* cubic NiAl [Pm-3m], substitutional Ni on the Al sublattice paired with a single Al vacancy: RPBE (remark: the same calculation in r2SCAN missed its lab check on diffusion in compounds; its lowest form is Ni vacancy plus 2 × Ni on Al's site) migration energy 1.82 eV, activation energy for diffusion (formation + migration), stoichiometric crystal at 300 °C 3.43 eV, saddle-point energy relative to the unreconstructed defect 1.31 eV
* bare Ru(0001), reaction C2H3O2* + H2O → AcOH + OH* at a full inhibitor layer of acetic acid (bound by AcOH → C2H3O2* + ½ H2; 7.6 per nm²), 1.57 nm² cell: r2SCAN+rVV10 (remark: this method missed its lab check on layers' densities and losses; includes a rearrangement of the surface) reaction barrier from the adsorbed state 1.33 eV
* monoclinic HfO2 [P21/c], interstitial Co, charge 0, spin 1/2, about C1 symmetry, nucleus: Hf with 7 O at 2.06 to 2.28 Å and 1 Co at 2.71 Å, 2.71 Å from the atom with the most spin: HSE06 hybrid DFT net spin within the atom's Voronoi cell -0.092 electrons, s-orbital spin population in the atom's PAW sphere -0.001 electrons, net p-electron spin within the atom's projector augmented-wave sphere -0.002 electrons, d-projected spin magnetization within the atom's PAW sphere -0.077 electrons
* a-InGaZnO4 obtained at a quenching rate of 270 K ps⁻¹, O atom (bonded to 1 In, 2 Ga and 1 Zn; 3.82 Å from the defect) at interstitial H (charge -1; as H on metal; nearest metals Zn at 1.7 Å, In at 1.8 Å, Ga at 2.5 Å, Zn at 3.3 Å and Zn at 3.3 Å): HSE06 on r2SCAN geometries (remark: such values missed their lab check; a learned potential made the glass; usually not the lowest form at this charge) ¹⁷O quadrupole coupling constant (C_Q) 2.25 MHz
* corundum (Al2O3), substitutional Ir on the Al site (IrAl), spin-polarized, total moment 3 μB at charge state +3 and 2 μB at charge state +2: HSE06 hybrid DFT (remark: such values missed their lab check) Franck–Condon energy EFC in final charge state +3, from the ground-state geometry of initial charge state +2 0.92 eV, S (q = +3, from the q = +2 geometry) 12, effective phonon energy ħΩ in charge state +3, along the +3/+2 configuration coordinate 67 meV, Franck–Condon energy EFC in final charge state +2, from the ground-state geometry of initial charge state +3 0.96 eV, S (q = +2, from the q = +3 geometry) 12, effective phonon energy ħΩ in charge state +2, along the +3/+2 configuration coordinate 69 meV
* (3 NH2 + 1 NH3) per 4 top Al atoms on AlN(0001), reaction Mo(PhEt)2 → Mo(PhEt)* + PhEt (Mo(PhEt)2 = bis(ethylbenzene)molybdenum), 1.00 nm² supercell: r2SCAN+rVV10 (remark: not checked against measurements; a structure isn't fully relaxed; the polar slab has an unscreened field) net reaction energy with reactants and products at infinite separation 1.02 eV
* CF2 on amorphous Si2N2O with 1.7 NH2/nm², 3.4 OH/nm² and 3.4 NH/nm², coverage 0.85 per nm², reacted: its C on 1 N and 1 Si, inserted into a surface bond, and in the surface 1 Si-N bond opened: ωB97M-V//r2SCAN+rVV10 (remark: not checked against measurements; one small patch, and a learned potential made the glass; the surface is metastable, as it has a lower form; other products may be lower) reactive adsorption energy from the gas (negative if exothermic) -2.26 eV
* an O vacancy in amorphous In-Ga-Zn oxide (In:Ga:Zn = 2:1:1), mean over 6 sites with 3 In + 1 Zn around the O site: HSE06 hybrid DFT (remark: a learned potential made the glass; not checked against measurements; the RPA puts such levels lower in energy; some of its traps are shallow in r2SCAN, and may ionise in a larger cell) +2/0 transition level below the conduction band, with both charges kept at one site 0.03 eV
* the reaction SiH2I2* → SiHI2* + H* on Co/Si-terminated CoSi2(110): optB88-vdW//rev-vdW-DF2 (remark: not checked against measurements) reaction energy with each species adsorbed separately -0.78 eV
* dysprosium-doped TiO2 anatase (2 Dy in place of titanium and 1 vacant oxygen site in 8 formula units), relaxed to zero stress, lowest-energy configuration sampled, SG P1, axes as in ideal anatase, a ≤ b: PBEsol on r2SCAN+rVV10 geometries (remark: not checked against measurements; the anatase cell is probably only metastable; the anatase cell is partly reconstructed) mean Z*aa(O) -2.61 e, mean O BEC along b -2.47 e, average c-axis Born charge of oxygen -2.62 e
* gaseous Mn2(CO)10⁺, doublet, rearranged, cation of: dimanganese decacarbonyl: ωB97X-D3(BJ) Mn–Mn separation 2.842 Å, shortest Mn–C distance 1.856 Å
* the gas-phase reaction Al(CH3CH(CH2)CH3)2(CH3O) → Al(CH3CH(CH2)CH3)2 + CH3O: optB88-vdW//PBE0-D3(BJ) (remark: not checked against measurements) reaction enthalpy ΔrH at T = 298 K 462.0 kJ mol⁻¹
* near-interface H_i at the GaN(0001)/Al2O3 interface, in GaN, 2.5 Å from the Ga-face GaN(0001)/Al2O3 interface (no. 1), bonded to 1 N for q = +1 and 2 Ga for q = -1: TASK (remark: one site in one model; a metastable level in HSE06; the same calculation in HSE06 missed its lab check) defect transition level (0/-1) above EV of GaN 1.23 eV
* Zn segregated to the coincidence interface between Ru(0001) and Si-terminated 3C-SiC(111), most energetically favourable site, 1 impurity atom per 0.76 nm², cell matching 4:3, misorientation 30°, strain on SiC 1.4%/1.4%: r2SCAN meta-GGA (remark: an idealized interface, with no sites tried inside the SiC) shortest Zn–Ru interatomic distance involving the solute 2.64 Å, shortest Zn–C interatomic distance involving the solute 2.79 Å, shortest Zn–Si interatomic distance involving the solute 2.89 Å, Q_Bader(Zn solute) 0.38 e, site volume of the Zn solute from Voronoi tessellation 14.6 Å³
* (0001) face of low quartz (α-SiO2), terminated by geminal silanols at 9.7 per nm², N atom (in C12H33N4Zr; bonded to 2 C and Zr; one of 3 alike) of reacted Zr(NEtMe)4 (turned into C12H33N4Zr (with H from the slab, on O)), adsorption density 0.70 nm⁻²: r2SCAN on r2SCAN+rVV10 geometries (remark: other products may be lower) ground-state partial charge on N from Bader analysis -1.30 e, Bader charge of N with the core hole (hole charge included) -1.21 e, screening electrons gained by the adsorbate with the core hole (Bader count, which overstates charge transfer) 0.08, max–min spread in initial-state N 1s chemical shifts among like atoms 0.32 eV
* amorphous In-Ga-Zn oxide (In:Ga:Zn = 1:2:1), H atom (neighbours Ga at 1.58 Å (which has 3 O), Ga at 1.98 Å (4 O); nearest O at 2.35 and 2.54 Å) at an O vacancy holding one H (charge -1; as H on metal; the missing O was bonded to 3 Ga; nearest metals Ga at 1.4 Å, Zn at 2.0 Å, Ga at 2.3 Å, Zn at 3.0 Å and Ga at 3.2 Å): HSE06 on r2SCAN geometries (remark: such values missed their lab check, which had only other elements; a learned potential made the glass; metals trap two of the electrons, and in HSE06 such forms are almost never as stable as charge +1) C_Q (e²qQ/h) of ²H 0.072 MHz, EFG asymmetry parameter η 0.34